Compound  Space group  System  Method  Remark  Result
Ga₃Cs₂  I4/mmm, #139  -  DFT (r2SCAN)  -  lattice parameter a 6.200 angstrom; c lattice constant 16.63 angstrom; density 4.937 g/cm3; average nearest-neighbor distance 3.059 angstrom; smallest interatomic separation 2.561 angstrom
SrCoGe2  R-3m  neutral Co vacancy, 32-atom cell  DFT (r2SCAN)  -  mean outward relaxation of the nearest neighbours around the defect 0.020 angstrom; maximum displacement of a host atom from its unrelaxed position 0.062 angstrom
Cr₂TiTe₂S₄  Cm, #8  -  r2SCAN+rVV10  doubtful: it includes the strain energy of another functional's geometry  E_mix (ref. TiCr₂Te₆ and TiCr₂S₆, both C2/m) -19.01 meV per atom
NbTi5Si6  Immm  -  DFT (r2SCAN)  -  density of states within about 0.4 eV of the Fermi energy 0.546 states/eV per atom
CuPt₃(101̄0) surface  R3̄m, #166  6.3 Å film  N12  -  density of states within about 0.2 eV of the Fermi energy 1.360 states/eV per atom
Sn3GeSe4  P4/mmm  -  DFT (r2SCAN)  -  lattice parameter a 4.198 angstrom; c lattice constant 11.81 angstrom; density 5.941 g/cm3; average nearest-neighbor distance 2.892 angstrom; average distance from Se to its 6 nearest neighbors 2.963 angstrom
Al₄NiCo₃  P4/mmm, #123  point defect Cu_Co (site 2 of 2), 1 in 12  MS1  doubtful: it includes the strain energy of another functional's geometry  substitution energy 0.71 eV
Ta3V2C5  -  (100) film, about 9 Å thick ({211} on the underlying cubic axes), with Hf for the outermost Ta  DFT (PBEsol)  -  calculated electronic band gap 0.00 eV
Mo₃W₃TaN₇  Cm, #8  point defect V_Mo× (site 3 of 3), 42-atom cell  DFT (r2SCAN)  -  density of states within about 0.4 eV of the Fermi energy 0.400 states/eV per atom
Hf3ZrC3N  Cm  -  MS0  -  density of states within about 0.4 eV of the Fermi energy 0.153 states/eV per atom
Ca₃ScNBiSb  C2/c, #15  -  optB88-vdW  doubtful: it includes the strain energy of another functional's geometry  E_mix (ref. Ca₃ScNSb₂ and Ca₃ScNBi₂, both Immm) 1.315 meV per atom
CoNi3Cu2  -  (0001) film, about 12 Å thick, with Pd for the outermost Ni  DFT (PBEsol)  -  total magnetic moment per atom 0.46 μ_B/atom
GaInSc₄N₆  Pmm2, #25  point defect V_N× (site 5 of 6), 24-atom cell  DFT (r2SCAN)  -  mean outward relaxation of the nearest neighbours around the defect 0.054 angstrom; maximum displacement of a host atom from its unrelaxed position 0.069 angstrom
Cs3Bi3S3Te2Se  Cm  -  Hartree-Fock  -  calculated electronic band gap 6.78 eV
BiSrAs(001) surface  Cmcm, #63  6.5 Å film  SG4  doubtful  density of states within about 0.2 eV of the Fermi energy 0.730 states/eV per atom
Ga2SeS  P2/m  sheet, 1 layer  GW (G0W0 from PBEsol)  -  calculated direct band gap 3.847 eV